First-principles data

formula; space group; system; functional; result
hexagonal CSi; P63mc, No. 186; vanadium on the silicon sublattice at the Si core of a vacancy-type Frank partial, 4H, 1/4[0001] Burgers vector, ⟨11-20⟩ line, (0001) fault, lowest core configuration found, one defect per 12.3 Å of dislocation line; r2SCAN; "dNN(V) at the dislocation core, q = 0 1.91 angstrom; Loewdin partial charge of the vanadium atom at the dislocation core, for overall defect charge 0 1.02 e; Hirshfeld μ(V), core site, charge state 0 1.01 μB; distance of the lowest-energy site from the dislocation core centre, charge state 0 1.6 angstrom; Voronoi excess volume, before segregation, of its most favourable core site at charge 0 11.2 %"
cubic Si; Fd-3m, No. 227; vanadium on the silicon site at the undissociated 60° dislocation, Burgers vector 1/2⟨110⟩, line along ⟨110⟩, glide plane (111), core structure: glide set, with a 5/7 ring and its core atoms paired along the line, one defect per 15.4 Å of line; r2SCAN; "nearest-neighbor distance of V in bulk, q = -1 2.43 angstrom; net charge on the vanadium atom from Löwdin population analysis, for the bulk defect with total charge -1 0.72 e; Hirshfeld μ(V), bulk site, charge state -1 1.90 μB"